At the one-shot HSE06 on r²SCAN+rVV10 orbitals and geometries level, a freestanding (10-10)-oriented film of wurtzite GaN (P63mc, 6 cation layers thick) (2×1 cell, bare, 1 Sc_Ga per 33 Å² cell, dopants in the outermost cation layer) (remark: not checked against measurements) shows a solution energy (taking up rock-salt ScN and giving off wurtzite GaN) of 0.703 eV per Sc. According to PBEsol on r²SCAN+rVV10 geometries, a free-standing (001) slab of monoclinic (P21/c) Hf0.5Zr0.5O2 with 6 cation layers (2×1 cell with Hf and Zr in alternating planes, unpassivated surfaces, 2 Sc replacing Hf and 1 O vacancy per 53-Å² cell, dopants in cation layer 2 counted from the side with the lower vacuum level before doping) (remark: not checked against measurements) has a Sc dopant solution energy vs. bixbyite Sc2O3 taken in and monoclinic HfO2 expelled of 0.442 eV per Sc and a doping-induced shift in the vacuum-level offset (high-E_vac side minus low-E_vac side, as assigned before doping) of -0.39 eV. According to r²SCAN+rVV10, a free-standing (-111) film of 6 cation layers cut from monoclinic (P21/c) HfO2 (bare, doped with 2 Sc for Hf and 1 O vacancy per 44 Å² cell, dopants in the second cation layer) (remark: not checked against measurements; includes a move of the O vacancy to the surface) has a Sc dopant solution energy vs. bixbyite Sc2O3 taken in and monoclinic HfO2 expelled of 0.445 eV per Sc and a change in vacuum-level offset upon doping (face nearer the dopants minus far face) of -0.72 eV.